First-principles data

We ran ωB97X-D3(BJ) on the proton-transfer transition state of the gas-phase ligand exchange NbBr5 + (CH3)2NNH2 → Nb(CH3N(CH3)NH)Br4 + HBr (singlet pathway) and found that its bond-forming H···Br distance is 1.60 Å and its Mayer bond index for the forming H-Br bond is 0.65.